Calculated properties

Calculations on a-(TiO2)0.51(PbO)0.49 with r2SCAN with HSE06's shift (remark: a learned potential made the glass) yield a calculated Tauc gap of 3.51 eV and a refractive index at 633 nm of 2.399.
With r2SCAN with HSE06's shift, we obtain for a-(La2O3)0.75(Nb2O5)0.25 (remark: a learned potential made the glass) a calculated Tauc gap of 4.59 eV and a refractive index at 633 nm of 2.098.